Computed values

gas-phase dissociative ionization e⁻ + FeCp(CO)2 → Fe(CO)2 + Cp⁺ + 2 e⁻ / ωB97M-V//ωB97X-D3(BJ) (remark: not checked against measurements) / thermodynamic threshold energy at 0 K: 12.15 eV
an extra Ge atom in amorphous Al2O3, charge +1, mean over cells' lowest sites / r²SCAN (remark: this method missed its lab check; a learned potential made the glass) / shortest Ge–X distance (X = any atom): 1.95 Å
OH-terminated amorphous SiO$_{2}$ (4.1 OH nm⁻²), etch step (*O)3SiF + FNO(g) → (*O)2SiF2 + *ONO (FNO breaking the Si-O back bond), 1.45 nm² slab cell, reaction at the Si with starting bonds of 1.58 Å to F and 1.60, 1.61 and 1.63 Å to O, of which the 1.60 Å one is cleaved / HSE06-D3(BJ)//r2SCAN+rVV10 with a CCSD(T) cluster correction (remark: r2SCAN+rVV10 missed its lab check on barriers; a lower path may exist; one patch of a glass that a learned potential made; one site of one small amorphous model; the reference surface relaxed to a lower form; the surface is metastable, as it has a lower form) / activation energy from the adsorbed state: 0.56 eV / ΔE‡ measured from the separated reactants: 0.16 eV / ΔE‡_rev: 0.11 eV / E$_{a}$,overall (largest value of later-state energy minus earlier-state energy): 0.56 eV
a single Ir adatom at an A step (with a square microfacet), with Mn in every second site of its edge, of Ir(111) / transition-state theory on r2SCAN+rVV10 with PBEsol's prefactor (remark: this method missed its lab check on barriers; the adatom is metastable, as it's lower once it enters or rearranges the surface; the added element's arrangement is assumed) / single-path rate of adatom descent at the step via the hopping mechanism at 25 °C: 1.3e-05 s⁻¹ / single-path rate of adatom descent at the step via the hopping mechanism at 100 °C: 0.037 s⁻¹ / single-path rate of adatom descent at the step via the hopping mechanism at 250 °C: 340 s⁻¹ / single-path rate of adatom descent at the step via the hopping mechanism at 400 °C: 52000 s⁻¹
LiPdIn$_{2}$ (space group Fm$\bar{3}$m, no. 225) / r²SCAN (remark: not checked against measurements) / Li s-orbital share of the PDOS at E$_{F}$: 1 % / Li p-state weight in the summed PDOS at E$_{F}$: 1 % / Pd s-orbital share of the PDOS at E$_{F}$: 2 % / Pd p-state weight in the summed PDOS at E$_{F}$: 2 % / Pd-d fraction of the projected DOS at the Fermi energy: 19 % / In s-orbital share of the PDOS at E$_{F}$: 18 %
gas-phase reaction Ga(dmp)3 → Ga(dmp)2 + dmp, dmp: 3-dimethylaminopropyl / PBE0-D3(BJ) / initial-state Ga-C bond length for the ligand that is lost: 1.996 Å / initial-state Ga-N bond length for the ligand that is lost: 4.819 Å / total WMBO to the leaving ligand: 0.82 / relaxed stretching force constant of the bond being broken: 202 N/m / q$_{Bader}$(leaving ligand) in the reactant: -0.48 e / non-ZPE-corrected dissociation energy to fragments in their unrelaxed geometries: 361 kJ/mol
the gas-phase reaction In(vinyl)3 → InH(vinyl)2 + C2H2 / PBE0-D3(BJ) / size of the imaginary frequency along the reaction coordinate at the transition state: 872 cm-1 / C···H separation in the TS structure for the bond undergoing scission: 1.788 Å / In···C separation in the TS structure for the bond undergoing scission: 2.389 Å / forming In-H bond length in the transition state: 1.841 Å
amorphous In-Ga-Zn-O (In:Ga:Zn = 2:1:1), Zn atom (neighbours O at 1.95, 1.99 and 2.07 Å; H at 1.61 Å; nearest metal Zn at 2.79 Å; 1.61 Å from the defect) at interstitial H (charge -1; as H on metal; nearest metals Zn at 1.6 Å, In at 2.1 Å, Ga at 2.7 Å, Zn at 2.8 Å and In at 3.2 Å) / r²SCAN (remark: such values missed their lab check; a learned potential made the glass; usually not the lowest form at this charge) / ⁶⁷Zn NQCC (C_Q): 22.7 MHz / quadrupolar asymmetry parameter η$_{Q}$: 0.18